Within DD-PBE0 on HSE06 geometries, Mg on Si's site next to interstitial C in 4H-SiC in P63mc (4H polytype, charge +1, spin 1/2, on the quasi-cubic site of Si, about Cs symmetry, nucleus: Mg with 5 C at 1.89 to 2.11 Å and 3 Si at 2.32 to 2.55 Å, part of the defect, 1.91 Å from the atom with the most spin) (remark: the isotropic part lacks core polarization) is found to have an isotropic hyperfine constant a(²⁵Mg) of -2.99 MHz and a ²⁵Mg axial hyperfine parameter b (A∥ = a + 2b) of -1.52 MHz.

a free-standing ZrO2 slab (parent phase: polar orthorhombic Pca21, orientation: (011), cation layers: 8) (polar axis c, with 2 × (F⁻ added on the positive face and O replaced by F on the negative face) per 38 Å² cell) was studied in HSE06 on r2SCAN+rVV10 geometries (remark: not checked against measurements; the bare film is only metastable; it may have no barrier to the lower form; only metastable), where its IP − IP_bare (each from the bulk valence band edge and averaged over both faces) equals -0.11 eV.

Within r²SCAN, Pd on C's site in TaC in Fm-3m is found to have a Bader charge on Pd of -1.16 e, a local magnetic moment on Pd of 0 μ_B, a relaxation volume of 13.4 Å3, a shortest Pd-Ta interatomic distance of 2.48 Å and a shortest Pd-C interatomic distance of 3.17 Å.

Within rev-vdW-DF2, inward diffusion of N at the ferromagnetic Co(0001) surface (the most weakly bound atom of an adsorbed layer of 10.5 N atoms/nm² (5 per cell), with the others left on the surface, from its most stable site up to 2.15 Å deep to that 2.15 to 4.3 Å deep) (remark: not checked against measurements; metastable, as a structure with another adatom moved lies lower) is found to have an Ea (overall, without ZPE) of 1.34 eV, a ZPE correction to the activation energy of -0.01 eV and a pre-exponential factor at 300 °C of 6.8e+12 s⁻¹.

Within PBEsol ΔSCF on r2SCAN+rVV10 geometries, a C atom (in C3H7O; bonded to H, O and 2 C) of the adsorbed product of the step Ti(OiPr)4 → Ti(OiPr)3* + OiPr* on bare m-HfO2(-111) surface (coverage 0.76 per nm²) (remark: its lab check passed, but had no case like this; the product may have lower forms) is found to have a C 1s binding energy (referenced to the vacuum level of the adsorbate-free surface, calibrated to one measured line) of 291.25 eV.

Within RPBE, Si diffusion along the coincidence interface of Ir(111) with Ti-terminated TiN(111) (matched at 16:13 surface cells, rotated by 13.9°, TiN strained by 0.8% and 0.8%) (remark: the same calculation in r2SCAN missed its lab check; an idealized interface; metastable, as the host can rebuild around the defect) is found to have an Arrhenius activation energy for diffusion along [-101], including any point-defect formation term of 2.81 eV, an Arrhenius activation energy for diffusion along [1-21], including any point-defect formation term of 2.81 eV, an activation energy in the easiest direction minus the bulk value of -0.18 eV and a Qgb,min − Q_bulk + E_seg of -0.27 eV.

An O atom (of a hydroxyl; neighbours Ga at 1.87 Å (which has 5 O), Ga at 2.14 Å (5 O); H at 0.971 Å; 0.97 Å from the defect) at interstitial H (charge -1; as a hydroxyl; nearest metals Ga at 2.3 Å, Ga at 2.8 Å, Ga at 2.8 Å, Ga at 2.8 Å and Ga at 3.2 Å) in indium gallium oxide (amorphous, 1 In per 5 Ga) was studied in LAK ΔSCF on r2SCAN geometries (remark: a learned potential made the glass; the structure isn't a minimum in HSE06; metals trap two of the electrons, and in HSE06 such forms are almost never as stable as charge +1; without the cell's charged background, about 0.2 eV higher per unit of positive charge), where its O 1s core-level binding energy shift relative to the O average in the defect-free film equals 1.14 eV.

the transition state of the gas-phase ligand exchange Ni(CH2CHCH2)2 + SiCl(CH3)3 → Ni(CH2CHCH2)Cl + Si(CH2CHCH2)(CH3)3 (singlet path) was studied in ωB97X-D3(BJ), where its magnitude of the imaginary wavenumber equals 95 cm⁻¹, its length of the additional Ni-Si bond between the two reactants equals 2.50 Å, its bond order (Mayer) of the additional Ni···Si bonding interaction between the reactants equals 0.32 and its total Hirshfeld charge of the reactant 1 fragment equals -0.07 e.

Within PBEsol, Be migration by the vacancy mechanism in theta-Al2O3 in C2/m (path: the lowest for long-range travel along one line, on Al's site, paired with a vacancy of Al, charge -4) (remark: the pair may not be bound; a rival form or path lies close; not checked against measurements) is found to have a ΔVm (> 0 if the migration barrier rises under compression) of 4.0 Å3, a rate of change of the diffusion barrier with equibiaxial tensile strain in the (001) plane of -209 meV/% and a strain derivative of the migration barrier for uniaxial stress along [100] (tensile strain positive) of 69 meV/%.

the gas-phase formation of Rh(NH2)2Cl and HCl from Rh(NH2)Cl2 and NH3 by protonolysis was studied in collision-limit rate theory on r2SCAN-D4//ωB97X-D3(BJ) (remark: the same calculation in ωB97M-V missed its lab check on rates; no saddle was found, and the real rate may be far lower; needs a change of spin, so may be far slower; the pair may be trapped as a complex; a second search found a slower path, over a saddle), where its common logarithm of an upper bound on the second-order rate constant in cm³/molecule/s (100 °C, singlet reaction path, infinite-pressure limit) equals -14.6, its common logarithm of an upper bound on the second-order rate constant in cm³/molecule/s (200 °C, singlet reaction path, infinite-pressure limit) equals -13.6, its common logarithm of an upper bound on the second-order rate constant in cm³/molecule/s (300 °C, singlet reaction path, infinite-pressure limit) equals -13.0 and its common logarithm of an upper bound on the second-order rate constant in cm³/molecule/s (400 °C, singlet reaction path, infinite-pressure limit) equals -12.5.

Within r2SCAN+rVV10, the band of the O-H stretch of OH bonded to Si (2 modes per cell) at the reacting site after the step O-SiMe3* + WF6 → O-WF5* + SiMe3F (earlier: SiMe3(NMe2) binds at O-H and loses NMe2 as HNMe2) on hydroxylated α-cristobalite SiO2(101) (single silanols, 4.9 OH/nm²) (1.6 nm² cell) (remark: such values missed their lab check in r2SCAN+rVV10; the product may have lower forms) is found to have a harmonic wavenumber of the lowest mode in the band of 3806 cm⁻¹, a harmonic frequency ω of the band's highest-frequency mode of 3837 cm⁻¹, a harmonic wavenumber for polarization perpendicular to the surface of 3833 cm⁻¹ and a harmonic wavenumber ν̃ probed by an in-plane electric field of 3807 cm⁻¹.

the reaction CHCHCC* → CHCC* + CH* on Si/Ti-terminated Ti5Si3(0001) was studied in r2SCAN+rVV10//rev-vdW-DF2 (remark: not checked against measurements; run without spin, with rev-vdW-DF2's change with spin added; the program warned about an electronic state), where its energy of reaction with all species adsorbed separately equals -0.88 eV.

the 8-formula-unit BaTiO3 perovskite supercell with 2 Sr substituted for Ba and 2 Zr for Ti (one quasi-random cell, stress-free) was studied in HSE06 on r2SCAN+rVV10 geometries (remark: not checked against measurements), where its energy of formation from the perovskites, 0.75 BaTiO3 + 0.25 SrZrO3 equals -6.6 meV per formula unit.

surface-bound MoO3 on the (111) facet of molybdenum (1.2 nm² cell) was studied in RPBE//rev-vdW-DF2 (remark: not checked against measurements; at best metastable in rev-vdW-DF2), where its average adsorption energy per adsorbate at a coverage of 5.0 nm⁻² (negative if bound) equals -4.39 eV.

Within RPBE//rev-vdW-DF2, the reaction Ru(acac)2(CO)2* → Ru(acac)(CO)2* + acac* on Al-terminated RuAl(100) precovered with 11.2 H per nm² (1.61 nm² cell, acac: acetylacetonate) (remark: the clean surface was searched harder than the layer; the saddle is mainly another motion than the bond's breaking; it binds differently on the clean surface) is found to have a ΔETS relative to the clean surface (gas-phase reference for both) of -0.51 eV.

Within binary-encounter-Bethe (BEB) theory on G0W0 levels//ωB97X-D3(BJ), gaseous MoMe3 (name: trimethylmolybdenum) (remark: not checked against measurements) is found to have a total ionisation cross section σ_ion for 8 eV electrons of 0.0359 Å², a total ionisation cross section σ_ion for 10 eV electrons of 0.617 Å², a total ionisation cross section σ_ion for 12 eV electrons of 1.82 Å², a total ionisation cross section σ_ion for 15 eV electrons of 4.05 Å², a total ionisation cross section σ_ion for 20 eV electrons of 8.06 Å² and a total ionisation cross section σ_ion for 30 eV electrons of 13.1 Å².

A free-standing 0.42 nm diameter [001] nanowire of orthorhombic ZrSi2 in Cmcm, No. 63 (3 atoms per repeat, as ZrSi2) was studied in RPBE on rescaled r2SCAN geometries (remark: not checked against measurements), where its excess energy with respect to bulk at 0 K equals 1.954 eV per atom and its (E − E_bulk)/A at 0 K (A the nominal surface area) equals 1.93 J/m².

Within r2SCAN+rVV10, a gain peak (mostly the scissor of NH2 bonded to Si) in the infrared difference spectrum (after less before, reacting groups only, field normal to the surface, 20 cm-1 line width) of the step NH3(g) → NH2* + H* (at the two atoms of one dimer (bare Si and bare Si)) on clean Si(001)-2×1 (2.4 nm² cell) (remark: not checked against measurements; the product may have lower forms) is found to have an infrared intensity per cell of a single line as high as the gain peak of 43 km/mol.

Within transition-state theory on r2SCAN+rVV10, one Ne atom on free-standing graphene with a four-atom hole (one C and its three neighbours) (remark: not checked against measurements; rough, by a factor of ten or more; no tunnelling) is found to have a base-10 logarithm of the membrane-crossing rate per opening in s⁻¹ from the gas phase at 1 bar and 25 °C of -18.0, a base-10 logarithm of the per-pore translocation prefactor in s⁻¹ from the gas phase at 1 bar and 25 °C of 5.5, a base-10 logarithm of the membrane-crossing rate per opening in s⁻¹ from the gas phase at 1 bar and 400 °C of -4.6 and a base-10 logarithm of the per-pore translocation prefactor in s⁻¹ from the gas phase at 1 bar and 400 °C of 5.8.

Within r²SCAN, a Ga atom (bonded to 4 O; 3.86 Å from the defect) at interstitial H (charge -1; as H on metal; nearest metals Zn at 1.6 Å, Zn at 1.6 Å, Ga at 2.7 Å, Ga at 3.0 Å and Ga at 3.4 Å) in gallium zinc oxide (amorphous, 1 Ga per 1 Zn) (remark: not checked against measurements; a learned potential made the glass; usually not the lowest form at this charge; includes a lasting rearrangement of the glass; without the cell's charged background, about 0.2 eV higher per unit of positive charge; with the core hole its sign may differ) is found to have a Ga 1s BE shift (initial state only) vs. mean Ga BE of the defect-free film of -0.23 eV and an initial-state ΔBE(Ga 1s) vs. the same atom without the defect of 0.04 eV.

Within LAK with a full core hole on r2SCAN geometries, an O atom (neighbours In at 2.02 Å (which has 4 O), In at 2.10 Å (5 O), In at 2.12 Å (6 O); 3.16 Å from the defect) at an O vacancy (charge +2; the missing O was bonded to 2 In and 1 Ga; nearest metals Ga at 2.1 Å, In at 2.5 Å, In at 2.7 Å, In at 3.1 Å and In at 3.2 Å) in indium gallium oxide (amorphous, 3 In per 1 Ga) (remark: such values missed their lab check; a learned potential made the glass) is found to have a ΔE_onset (O K-edge XAS, relative to the same atom without the defect) of -0.67 eV and a defect-induced shift of the same atom's O K-edge absorption centroid of 0.11 eV.

The reaction Si-C + HCl → Si-Cl + H-C of one molecule with one Si-C bond in hydrogen-free a-SiOC containing 9 at.% carbon (Si42C10O64 cell) (at one 1.88 Å bond picked for a low transition state, with the attacked Si bonded to 2 O and 2 C, and the leaving C to 4 Si at angles of 87°, 109° and 139° to the bond) was studied in rev-vdW-DF2 on r2SCAN+rVV10 geometries (remark: the same calculation in r2SCAN+rVV10 missed its lab check on reaction energies; the glass is a bond-switching model), where its ΔE_rxn (vs. free molecule + empty glass, negative = favourable) equals 0.78 eV.

interstitial-type O defect near the boundary of non-crystalline Al2O3 on non-crystalline InGaZnO4 (3.0 Å into the amorphous InGaZnO4 from interface 2, bonded to 1 In + 1 O + 1 Zn at charge 0, bonded to 1 Al + 2 In + 1 Zn at charge -2) was studied in r²SCAN (remark: one site in one model; a metastable level in HSE06; the glass itself may hold the carrier; includes a wider rearrangement of the stack; not converged with the cell's size; its depth differs with its charge; the same calculation in HSE06 missed its lab check), where its Fermi level above the amorphous InGaZnO4 VBM at which charge states -1 and -2 have equal formation energy equals 0.37 eV.

Within r2SCAN + defect scattering theory, the (V_Au + H_i) complex in cubic Au in Fm-3m, No. 225 is found to have a Δρ0/c in the dilute limit of 3.43 μΩ cm per at.%.

The point defect Si_P in cubic GaP (charge -1, atom: Ga with 1 Si at 2.35 Å and 3 P at 2.37 Å, 2.3 Å from the defect) was studied in r2SCAN ΔSCF (remark: such values missed their lab check, which had only other elements; one k-point can split like atoms by about 0.3 eV), where its Ga 2p core-electron binding energy shift (ΔCEBE) relative to the pristine lattice equals -0.75 eV, its Ga 2p initial-state CLS vs. defect-free bulk equals -0.68 eV and its screening contribution to the Ga 2p binding-energy shift with respect to the pristine crystal equals -0.07 eV.

Within HISS, the (Ti_Si + C_Si) complex in beta-Si3N4 in P63/m, No. 176 (net spin 0 μB at charge -2 and 1 μB at charge -3, in a metastable form at charge -3) (remark: the spin is unsure) is found to have a mass-weighted atomic displacement between the relaxed -2 and -3 charge states of 1.31 amu^½ Å and a max. atomic displacement, -2/-3 of 0.17 Å.

Within PBEsol, the band of the S-H stretch of hydrogen-bonded SH2 bonded to Zn (the higher in wavenumber of 2 such; one mode per cell) on cubic (zinc-blende) ZnS(110) with H2S adsorbed two-thirds molecularly and one-third dissociatively as SH and H, at one molecule per surface Zn site (1.2 nm² cell) is found to have a mean bond length ⟨r⟩ of the stretching bonds of 1.402 Å.

the gas-phase dissociative electron attachment e⁻ + V(SMe)4 → V(SMe)3 + SMe⁻ was studied in PBE0-D3(BJ)//ωB97X-D3(BJ) (remark: not checked against measurements), where its 0 K thermochemical limit for the reaction equals 0.90 eV.

Within r2SCAN+rVV10, the reaction O-InMe2* → O-In(CH2)* + CH4 (hydrogen transfer between ligands; following O-H* + InMe3 → O-InMe2* + CH4; the grafted In is bonded to one O and one OH of the surface) on hydroxylated bixbyite In2O3(111), with 3.4 bridging OH per nm² (1.78 nm² cell) (remark: charge probably enters the slab's conduction band, so it's sensitive to the k-mesh and method) is found to have a ΔE_ZPE of activation of -0.19 eV and a zero-point correction to ΔE_rxn, to the separated products of -0.12 eV.

Within r2SCAN ΔSCF, an O atom (neighbours Ga at 1.93 Å (which has 5 O), In at 2.12 Å (6 O), In at 2.23 Å (6 O), In at 2.26 Å (6 O)) in indium gallium oxide (amorphous, 2 In per 1 Ga) (defect-free, quenched sample 3) (remark: not checked against measurements; a learned potential made the glass) is found to have an O 1s core-level binding energy shift relative to the O average in the defect-free film of 0.10 eV.

Within PBEsol ΔSCF on r2SCAN+rVV10 geometries, an N atom (bonded to 2 C and Ta; N-C 1.44 Å, N-Ta 2.06 Å) of intact adsorbed Ta(NMe2)5 on clean TiN(100) surface (coverage 0.86 per nm²) (remark: not checked against measurements; the hole is probably overscreened in this small cell; a charge-transfer final state, so the main line may lie higher) is found to have a core-level N 1s binding-energy shift (relative to N bonded to 2 C and Ta in gaseous Ta(NMe2)5, a mean over 5 such atoms, after adding the adsorbate-free surface's work function) of -1.66 eV.

Within HSE06, an As dangling bond (backed by two Ga) near the interface of Al2O3 on As-terminated GaAs(001) (0.7 Å into the GaAs from interface 1, the upper As-terminated (001) face of GaAs against Al2O3, total charge 0, reaction: As-H + H′2 → As-H′ + HH′) (remark: one path at one site in one model; an end point may not be fully relaxed; more than one step, with one saddle converged; not checked against measurements) is found to have a reverse barrier of 1.14 eV.